First-principles data

According to r2SCAN meta-GGA, a Cr dopant on a Sn site in cassiterite (O₂Sn) (charge-neutral, N↑ − N↓ = 2) has an interatomic separation r(Cr-O) for the 2 O atoms closest to Cr of 1.94 Å, a Cr–O stretching force constant for the 2 nearest O neighbors of 2.1 eV/Å², a d(Cr–O) for the 3rd–6th nearest O atoms of 1.96 Å and a spring constant for stretching between chromium and the 3rd to 6th closest oxygen atoms of 3.7 eV/Å².